Simulation summary

With r²SCAN molecular dynamics, we obtain for the recoil ejection of Al from the surface of pristine aluminum (100) surface (kick 50° from the outward normal at a random open azimuth to the Al atom, which has 8 Al-Al bonds to the surface and is outermost, 1.27 nm² cell at 0 K, one trajectory after a recoil of 7.923 eV) a F_restoring on Al at t = 81.27 fs of 1.19 eV/Å, a F_restoring on Al at t = 98.91 fs of 0.95 eV/Å and a F_restoring on Al at t = 121.01 fs of 0.41 eV/Å.